Calculated properties

r²SCAN run on BaSrTiZrO6 (#216), -2.4% biaxial strain in the (001) plane finished: conduction-band effective mass = 0.61 m0
PBE+D3 run on PbCd4S4Se (I-4m2), -3% biaxial strain in the (100) plane finished: conduction-band effective mass = 0.23 m0